Calculated properties

tetragonal ordered AlP0.5As0.5 (space group P-4m2, tetragonal) / r²SCAN / computed band gap 1.59 eV
rhombohedral MnB2VO6 (space group R-3, rhombohedral) / GGA-PBEsol / computed band gap 0.00 eV
Na2Bi2S3Te (space group Cm), +0.8% uniaxial strain along [100] / PBE0@PBE / computed band gap 2.36 eV
hexagonal ordered Ta0.5Nb0.5N (space group P-6m2, hexagonal) / LDA+SOC / computed band gap 0.00 eV